Calculated properties

| crystal | system | theory | remark | LTC at 300 K with a 20 nm boundary MFP [W/(m K)] | LTC at 300 K with a 100 nm boundary MFP [W/(m K)] | LTC at 300 K with a 1000 nm boundary MFP [W/(m K)] |
|---|---|---|---|---|---|---|
| beta-SiC | substitutional Gd impurity at the C site, charge state +3, off-center Gd, free-carrier scattering neglected, defect concentration 1×10²⁰ cm⁻³ | HSE06 (partly with r²SCAN force constants) + T-matrix and Boltzmann transport | the same calculation in r2SCAN missed its lab check on dopants that give free carriers; the defect's scattering is probably a little low; may not be converged in the phonon mesh; from a small supercell, whose images affect the defect strongly | 25.5 | 46.8 | 62.5 |